First-principles data

Na₂NpHfN₄ (space group P2/m) / r2SCAN / compression modulus: 114 GPa
L12 LaPd₃ / r2SCAN / Re(ε) at 633 nm: 26 / ε2 at 633 nm: 14